First-principles data

With DFT (LDA), we obtain for a neutral Ge-site vacancy (V<sub>Ge</sub>) in rutile germanium dioxide (24 atoms/cell) a mean outward displacement of first-shell atoms from the defect site of 0.067 Å and a maximum host-atom displacement of 0.089 Å.